Computed values

BaTa2Se4 in Pbcm, orthorhombic was studied in r²SCAN+rVV10, where its energy of formation equals -1.3 eV per atom.

Sc3Ta2Pb2B8 in R-3m, rhombohedral was studied in r2SCAN meta-GGA, where its energy of formation equals -0.7 eV per atom.

Within r²SCAN+rVV10, AgHgCd2InTeS4 in P1, triclinic is found to have an energy of formation of -0.5 eV per atom.

Within r2SCAN meta-GGA, Na3Be2ZnP3 in P-62m, hexagonal is found to have an energy of formation of -0.6 eV per atom.

Ag2TiSbSe4 in Imma, orthorhombic was studied in r²SCAN+rVV10, where its energy of formation equals -0.5 eV per atom.

Within vdW-DF-cx, Bi2SeS3 in Cmc21, orthorhombic is found to have an energy of formation of -0.3 eV per atom.

Ir2Ga in C2/m, monoclinic was studied in r2SCAN meta-GGA, where its energy of formation equals -0.2 eV per atom.

Al2WO6 in P42/mnm, tetragonal was studied in HSE06 hybrid DFT, where its energy of formation equals -2.7 eV per atom.

Within r2SCAN meta-GGA, Hf5NbSi10As2 in P21/m, monoclinic is found to have an energy of formation of -0.6 eV per atom.

Hf5ZrS8 in Pm, monoclinic was studied in r2SCAN meta-GGA, where its energy of formation equals -1.7 eV per atom.

Ba4ZnO in Cmcm, orthorhombic was studied in r2SCAN meta-GGA, where its energy of formation equals -1.0 eV per atom.

Within r²SCAN+rVV10, Bi3SbS6 in P21/m, monoclinic is found to have an energy of formation of -0.4 eV per atom.

Within r2SCAN meta-GGA, Ir2Cu2Zn3 in Ibam is found to have an energy of formation of 0.0 eV per atom.

Within r2SCAN meta-GGA, Ti3Au2B4 in P-3m1 is found to have an energy of formation of -0.8 eV per atom.

Sn2Nb2O7 in C2/c, monoclinic was studied in HSE06 hybrid DFT, where its energy of formation equals -2.2 eV per atom.

copper(II) chromate in C2/c, monoclinic was studied in r²SCAN+U+rVV10, where its energy of formation equals -1.3 eV per atom.

cubic Ta2N3 was studied in r2SCAN meta-GGA, where its energy of formation equals -1.2 eV per atom.

KY2AuO5 in P4/mbm was studied in r2SCAN meta-GGA, where its energy of formation equals -2.5 eV per atom.

Within r²SCAN+rVV10, SeO2 in Pm is found to have an energy of formation of -0.7 eV per atom. In the lab, SeO2 (P42/mbc) shows a formation enthalpy of -56.4 kcal/mol (298 K).

TiFeCo in Imma, orthorhombic was studied in r2SCAN meta-GGA, where its energy of formation equals -0.2 eV per atom.

KBa7Bi3Se3 in R3, rhombohedral was studied in r2SCAN meta-GGA, where its energy of formation equals -1.6 eV per atom.

Within r2SCAN meta-GGA, Nd2Te3O12 in C2/c, monoclinic is found to have an energy of formation of -1.8 eV per atom.

AgGaSnF7 in Imma was studied in r2SCAN meta-GGA, where its energy of formation equals -2.3 eV per atom.

LiThPtIn in F-43m was studied in r2SCAN meta-GGA, where its energy of formation equals -0.8 eV per atom.

Sc6N in P-31m, trigonal was studied in r2SCAN meta-GGA, where its energy of formation equals -0.6 eV per atom.

Within r²SCAN+rVV10, Mg2ScSbN4 in P2/c is found to have an energy of formation of -1.0 eV per atom.

Fe3Co8Si5 in Pm-3m, cubic was studied in r2SCAN meta-GGA, where its energy of formation equals -0.4 eV per atom.

Within r2SCAN meta-GGA, Ti3Te2O12 in P321, trigonal is found to have an energy of formation of -2.2 eV per atom.

CuMg2ScO4 in P-3m1 was studied in r2SCAN meta-GGA, where its energy of formation equals -2.8 eV per atom.

Mg4ScHf3N8 in R-3m, rhombohedral was studied in r2SCAN meta-GGA, where its energy of formation equals -1.6 eV per atom.

Co2Si3Te3 in R-3, rhombohedral was studied in r²SCAN+rVV10, where its energy of formation equals -0.1 eV per atom.

Within r2SCAN meta-GGA, Th8C7O in Fm-3m, cubic is found to have an energy of formation of -0.8 eV per atom.